Compound	Space group	Theory	Magnetic moment [μB per atom]
SnSeS	No. 166	rev-vdW-DF2	0.00
LiBH4	No. 156	DFT (PBE)	0.00
SbSeI	No. 62	PBE+D3	0.00
HfZrBr4Cl2	C2/m	r²SCAN+rVV10	0.01